Computed values

When Sr8S2Te5Se in Immm is calculated with rMS-RPBEl (remark: doubtful: it includes the strain energy of another functional's geometry), the energy of mixing from Sr4SSe3 and Sr4STe3 in the Cmmm structure is 20.09 meV/atom.